Simulation summary

Compound & Space group & Case & Functional & Remark & Result \\
\hline
cubic indium(III) oxide & - & Va$_{\mathrm{O}}$–Va$_{\mathrm{In}}$ center, charge 0, spin 1/2, on the In site with 6 O at a mean 2.19 Å, about C1 symmetry, nucleus: In with 6 O at 2.11 to 2.22 Å, 4.66 Å from the atom with the most spin & HSE06 & this charge is never the stable one & e²Qq/h of ¹¹⁵In 187 MHz; asymmetry of the EFG tensor 0.78; integrated spin magnetization in the atom's Voronoi volume 0.000 electrons \\
IGZO & P2/m, No. 10 & Va$_{\mathrm{In}}$–Sn$_{\mathrm{In}}$ center, Ga and Zn ordered in rows, charge -1, spin 1/2, on the In site with 6 O at a mean 2.19 Å and the In site with 6 O at a mean 2.19 Å, about C1 symmetry, nucleus: In with 6 O at 2.09 to 2.27 Å, 2.23 Å from the atom with the most spin & r²SCAN on HSE06 geometries & - & e²Qq/h of ¹¹⁵In 142 MHz; integrated spin magnetization in the atom's Voronoi volume -0.006 electrons \\